* Hg3S2Se [No. 115], P-4m2 site ordering, fraction of unlike pairs = 44%: r2SCAN configurational energy relative to the ordered P-4m2 structure containing 22% unlike pairs 0.709 meV/atom
* Al4Ga2P3Sb3 [No. 25]: MS2 (remark: doubtful: it includes the strain energy of another functional's geometry) configurational energy relative to the ordered P-4m2 structure containing 22% unlike pairs -0.262 meV/atom